Computed values

We ran PBEsol ΔSCF on r2SCAN+rVV10 geometries on a Cl atom (bonded to Zr; accepting an H bond from O; one of 4 alike) of intact adsorbed ZrCl4 on silylated SiO₂ (α-cristobalite, (101) face) with 2.4 –OSi(CH₃)₃ and 2.4 residual OH per nm² (adsorption density 0.61 nm⁻²) (remark: not checked against measurements; one of several forms of this termination) and found that its Cl 2p3/2 core-level shift with respect to Zr-bound Cl in gaseous ZrCl₄ is -1.99 eV.